Task: estimate the DFT (r2SCAN) result for an interstitial hydrogen atom (H_i) in tetragonal Mo2Si [#140].
Answer: binding energy of one added H atom 0.09 eV, volume that one added H atom takes up 2.4 Å³ and change of the cell's net moment with one H atom added 0.00 μB

Task: estimate the r²SCAN+rVV10 result for an interstitial hydrogen atom (H_i) in orthorhombic AsMgPSn [#24] (remark: may include the filling of a band).
Answer: binding energy of one added H atom -1.55 eV

Task: estimate the DFT (r2SCAN) result for interstitial H in HoNiHg [P-62m] (remark: 4f moments left out).
Answer: binding energy of one added H atom 0.84 eV, volume that one added H atom takes up 1.8 Å³ and change of the cell's net moment with one H atom added 0.00 μB

Q: What does r²SCAN+rVV10 give for an interstitial hydrogen atom (H_i) in cubic BeHg3Te4 [#215] (remark: may include the filling of a band)?
A: The binding energy of one added H atom is -1.59 eV.